| Crystal | Symmetry | Case | Theory | Remark | Highest optical phonon frequency at Γ [cm-1] |
|---|---|---|---|---|---|
| BaYF5 (barium yttrium fluoride) | P4/mmm | -2.25% isotropic strain within the (001) plane | r2SCAN+D3(BJ) | without LO-TO splitting | 442 |
| K2GaInO4 (potassium gallium indium oxide) | P2/m | - | DFT-PBEsol | without LO-TO splitting | 521 |
| Hf-V-Al compound HfVAl2 | I4/mmm | - | DFT-PBEsol | without LO-TO splitting | 317 |
| CdSbP | C2 | +1.5% axial strain along [100] at fixed cross-section | B3LYP | without LO-TO splitting | 406 |
| In2Ga2PAs3 | R3m | - | optPBE-vdW | without LO-TO splitting | 302 |
| HgNa2SiTe4 | I-42m | - | DFT (r2SCAN) | without LO-TO splitting | 364 |
| MgZnIn4O8 (magnesium zinc indium oxide) | F-43m | - | PET-OMAD-S (machine-learned potential) | without LO-TO splitting | 575 |
| YGa3N4 (yttrium gallium nitride) | Pmm2 | using the InGa3N4 cell parameters | DFT-PBEsol | without LO-TO splitting | 703 |